First-principles data

Task: estimate the r2SCAN molecular dynamics result for the recoil ejection of HfF5 from the surface of initially bare amorphous HfO2, then modified (O replaced by 2 F: 5.0 per nm²) (kick along the outward normal to the group HfF5 as a whole with ligands that it shared with its neighbours, which has 1 Hf-F and 4 F-Hf bonds to the surface and whose Hf lies 1.87 Å below the highest atom, 1.19 nm² cell at 0 K) (remark: not checked against measurements; a learned potential made the glass).
Answer: estimated final outward KE of escaped HfF₅ following a recoil of 13.77 eV 0.97 eV and estimated final outward KE of escaped HfF₅ following a recoil of 18.52 eV 5.35 eV